compound, symmetry, theory, result
tetragonal Zr8Ge7MoO32, I-4, GGA-PBEsol, crystal density 6.10 g cm⁻³; energy above the convex hull of competing phases 32 meV/atom
SrZnIn3, I4mm, r²SCAN, crystal density 6.38 g cm⁻³; energy above the convex hull of competing phases -11 meV/atom; cohesive energy per atom 2.51 eV per atom; density of states at the Fermi energy 0.24 per eV per atom
Y7Cu3Te12, P1, r²SCAN, crystal density 5.65 g cm⁻³; energy above the convex hull of competing phases 17 meV/atom; cohesive energy per atom 4.43 eV per atom
Sc10Ge3Sb3, P-62m, r2SCAN+rVV10, crystal density 5.04 g cm⁻³; energy above the convex hull of competing phases 28 meV/atom; cohesive energy per atom 4.86 eV per atom; density of states at the Fermi energy 0.70 per eV per atom